Calculations on interstitial F in the subsurface of Al-terminated RuAl(100) (most favorable subsurface site in the top 2.15 Å for the most weakly adsorbed atom at a coverage of 5.6 F atoms per nm² (4 per supercell), the rest left on the surface) with rev-vdW-DF2 (remark: this method missed its lab check on pure metals; metastable, as a structure with another adatom moved lies lower; reference state: has an imaginary mode, so a lower structure may lie near) yield a relative energy (on-surface fluorine taken as zero) of 4.97 eV. With rev-vdW-DF2, we obtain for interstitial F in the Cu(100) subsurface (6 F* per cell, areal density 10.2 nm⁻², weakest-binding one moved to its minimum-energy site 2.15–4.3 Å under the surface, other F* staying adsorbed) (remark: this method missed its lab check on pure metals; a host atom moved far off its site; metastable, as a structure with a displaced host atom lies lower) a relative energy (on-surface fluorine taken as zero) of 2.52 eV. With r²SCAN+rVV10 on rescaled rev-vdW-DF2 geometries, we obtain for F in a subsurface interstitial site below the Ni-terminated (100) face of Ni₂Si in the δ phase (lattice parameters b < a < c, adsorbed F at 5.7 atoms/nm² (3 per cell), the weakest-bound one placed in its lowest-energy site 2.15 to 4.3 Å deep, others left on the surface) (remark: the same calculation in rev-vdW-DF2 missed its lab check on pure metals; metastable, as a structure with a displaced host atom lies over 1 eV lower) a relative energy (on-surface fluorine taken as zero) of 4.58 eV. With RPBE on rescaled rev-vdW-DF2 geometries, we obtain for γ-TiAl(110), Al termination, with F in a subsurface interstitial site (indices of the four-atom cell, the most weakly bound atom of an adsorbed layer of 10.2 F atoms/nm² (7 per cell), with the others left on the surface, most stable site 2.15 to 5 Å deep) (remark: the same calculation in rev-vdW-DF2 missed its lab check on pure metals) a relative energy (on-surface fluorine taken as zero) of 2.71 eV.